DFT results

With GGA-PBEsol, we obtain for Rb2KTcO4 (I-4) a V/N of 19.9 Å³ per atom. With GGA-PBEsol, we obtain for the (11-20) CsAcSSe surface (R3m, #160) (6.7 Å film) an E_vac − E_VBM of 3.89 eV.